First-principles data

Nb$_{5}$Si$_{3}$ (110) (I4/mcm) on top of AlAsO$_{4}$ (01$\bar{1}$2) (P3$_{1}$21) / r²SCAN+rVV10 with HSE06 band edges (remark: this method failed a lab check: a barrier's change between two metals on one substrate) / Φ$_{Bn}$: 0.556 eV / Φ$_{Bp}$: 5.68 eV